Within rev-vdW-DF2, an ordered monolayer of the carboxylic acid C9H18O2 (R-COOH → RCOO* + ½ H2, R = octyl) on pristine Co(0001) (packing density 4.76 molecules/nm², 1 per supercell) is found to have a number of gauche bonds in the tails of 0 per cell, a mean number of bonds to the surface of 2 per molecule and a mean bond length from the molecule's O to the surface's Co of 1.98 Å.
An ordered monolayer of the alkene C10H20 (Si-H* + R-CH=CH2 → Si-CH2CH2R*, R = octyl) on H–Si(111) (one H on each surface Si) (packing density 3.13 molecules/nm², 2 per supercell) was studied in rev-vdW-DF2, where its number of gauche bonds in the tails equals 0 per cell, its mean number of bonds to the surface equals 1 per molecule and its mean bond length from the molecule's C to the surface's Si equals 1.92 Å.
An ordered monolayer of the phosphonic acid C8H19O3P (R-PO(OH)2 → RPO3H* + H*, R = octyl, H* on a surface anion) on bare monoclinic HfO2(-111) (4.58 molecules per nm², 2 per cell) was studied in rev-vdW-DF2 (remark: a proton has passed between the heads, so the equation gives their average form), where its number of gauche bonds in the tails equals 0 per cell, its mean number of bonds to the surface equals 1.5 per molecule and its mean bond length from the molecule's O to the surface's Hf equals 2.15 Å.
Within rev-vdW-DF2, an ordered monolayer of the phosphonic acid C12H27O3P (R-PO(OH)2 → RPO3H* + ½ H2, R = dodecyl) on pristine W(110) (packing density 4.04 molecules/nm², 2 per supercell) is found to have a number of gauche bonds in the tails of 0 per cell, a mean number of bonds to the surface of 3 per molecule and a mean bond length from the molecule's O to the surface's W of 2.30 Å.